Task: estimate the PBEsol on rescaled r2SCAN geometries result for interstitial O in Ru [P63/mmc] (most stable site, O next to 4 Ru, O taken from H2O with release of H2) (remark: the same calculation in r2SCAN missed its lab check on heats of solution).
Answer: E_sol (no ZPE) 3.89 eV and energy of solution corrected for zero-point vibrations using r2SCAN frequencies 3.71 eV

Task: estimate the r2SCAN+rVV10 result for (Ga, Ta) co-doped rutile TiO2 with 1 Ga and 1 Ta on Ti sites in 8 formula units (lowest-energy config. found, stress = 0, SG Cm) (remark: not checked against measurements).
Answer: greatest distance of any O atom from its ideal site 0.03 Å